Simulation summary

crystal & space group & case & method & lowest Γ-point phonon frequency excluding acoustic modes (imaginary reported as negative) [cm⁻¹] \\
\hline
PtCoO2 & R-3m & +2.4% biaxial strain in the (0001) plane, other dimensions held & PET-MAD-S 1.6 (machine-learned potential) & 151.5 \\